LAK + Landauer transport gives the Σ37 (43-70) twin boundary in WC-type TaN (remark: the same calculation in r2SCAN missed its lab check on pure metals' clean boundaries; sensitive to the cell, as the crystal has few channels) a specific resistance (resistance × area) of 835 fΩ m², an electron reflection coefficient R (mean) of 96.0 % and an area-normalized Landauer conductance of 0.001151 ×10¹⁵ S/m².